First-principles data

Na2InAsI6 (R3) was studied in DFT-LDA (remark: doubtful: it includes the strain energy of another functional's geometry), where its formation energy equals -0.92 eV atom⁻¹.
cubic PdPtTiY (F$\bar{4}$3m) was studied in r2SCAN meta-GGA, where its formation energy equals -0.77 eV atom⁻¹.
monoclinic P$_8$SeS$_3$ (Cm) was studied in RPA@r2SCAN, where its formation energy equals -0.06 eV atom⁻¹.
Within DFT-LDA, tetragonal ZnCu$_2$Ba$_2$O$_2$Se$_2$ (I4/mmm) (remark: doubtful: it includes the strain energy of another functional's geometry) is found to have a formation energy of -1.57 eV atom⁻¹.
orthorhombic CaBa$_2$O$_3$ (Immm) was studied in WC, where its formation energy equals -2.84 eV atom⁻¹.
trigonal Sc$_2$S (P$\bar{3}$m1) was studied in revTPSS, where its formation energy equals -1.30 eV atom⁻¹.
tetragonal Sn$_5$S$_2$Se$_3$ (I4/mmm) was studied in BEEF-vdW, where its formation energy equals -0.46 eV atom⁻¹.
Within r2SCAN meta-GGA, orthorhombic SnPtS (Pca2$_1$) is found to have a formation energy of -0.68 eV atom⁻¹.
NiSi (P63/mmc) was studied in GGA-PBEsol, where its formation energy equals -0.04 eV atom⁻¹. As measured, NiSi (Pnma) has a formation enthalpy of -20.6 kcal/mol (298 K).
cubic Ta$_2$NaRbO$_6$ (Fm$\bar{3}$m) was studied in HSE06 hybrid DFT, where its formation energy equals -2.70 eV atom⁻¹.
Within DFT-LDA, tetragonal InAg$_3$Zr$_4$ (P4/mmm) is found to have a formation energy of -0.18 eV atom⁻¹.
Within GAM, tetragonal InCu$_2$Ca (P4/mmm) is found to have a formation energy of 0.04 eV atom⁻¹.
Within r2SCAN meta-GGA, monoclinic ZnHg$_2$PbSe$_4$ (Pm) is found to have a formation energy of -0.40 eV atom⁻¹.
Within vdW-DF-cx, cubic PbIrZrLi (F$\bar{4}$3m) is found to have a formation energy of -0.48 eV atom⁻¹.
hexagonal Cu$_5$Sc (P6/mmm) was studied in HSE06 hybrid DFT, where its formation energy equals -0.11 eV atom⁻¹.
Within vdW-DF-cx, Ca2ScTaO6 (P4/mmm) (remark: doubtful: it includes the strain energy of another functional's geometry) is found to have a formation energy of -3.37 eV atom⁻¹.
Within r2SCAN meta-GGA, rhombohedral Co$_3$WSi$_4$ (R3) is found to have a formation energy of -0.24 eV atom⁻¹.
orthorhombic Ga$_4$InSb$_5$ (Imm2) was studied in DFT-LDA (remark: doubtful: it includes the strain energy of another functional's geometry), where its formation energy equals -0.13 eV atom⁻¹.
hexagonal RhW$_2$C (P6$_3$/mmc) was studied in OFR2 (remark: doubtful: it includes the strain energy of another functional's geometry), where its formation energy equals 0.02 eV atom⁻¹.
Within DFT-LDA, orthorhombic HgMg$_3$S$_4$ (Cmmm) is found to have a formation energy of -1.14 eV atom⁻¹.
K2NaP (F-43m) was studied in DFT-LDA, where its formation energy equals -0.30 eV atom⁻¹.
Within r2SCAN+rVV10, monoclinic Ag$_3$Sb$_{11}$ (Cm) is found to have a formation energy of 0.13 eV atom⁻¹.
Within GGA-PBEsol, trigonal CaBaLi$_2$Sb$_2$ (P$\bar{3}$m1) is found to have a formation energy of -0.97 eV atom⁻¹.
tetragonal ZnLi$_2$SiTe$_4$ (I$\bar{4}$2m) was studied in LAK (remark: doubtful: it includes the strain energy of another functional's geometry), where its formation energy equals -0.59 eV atom⁻¹.
InGa2Al2Sb5 (I-4m2) was studied in PET-MAD-S 1.6 (machine-learned potential), where its formation energy equals -0.24 eV atom⁻¹.
Within SevenNet-0 (machine-learned potential), rhombohedral Lu$_2$AsTe (R3m) is found to have a formation energy of -1.34 eV atom⁻¹.
Within BEEF-vdW, HfMoSe2Te2 (P-6m2, hexagonal) is found to have a formation energy of -0.51 eV atom⁻¹.
tetragonal Al$_2$Zn$_2$La (I4/mmm) was studied in MS-PBEl (remark: doubtful: it includes the strain energy of another functional's geometry), where its formation energy equals -0.48 eV atom⁻¹.
Within PET-OMAD-S (machine-learned potential), triclinic Bi$_2$Zn$_3$CaN$_6$ (P1) is found to have a formation energy of 0.17 eV atom⁻¹.
Within GGA-PBEsol, monoclinic Na$_4$SiCN$_4$ (C2/m) is found to have a formation energy of -0.29 eV atom⁻¹.
Within DFT-LDA, monoclinic GaRhBr$_6$ (C2) (remark: doubtful: it includes the strain energy of another functional's geometry) is found to have a formation energy of -0.94 eV atom⁻¹.
Within PET-OMAD-S (machine-learned potential), rhombohedral TiHf$_3$S$_8$ (R$\bar{3}$m) is found to have a formation energy of -1.53 eV atom⁻¹.